Computed values

[PET-MAD-S 1.6 (machine-learned potential)] ScInB2O6 in R-3, -2.4% axial strain in the [1-100] direction: volume = 10 Å³ per atom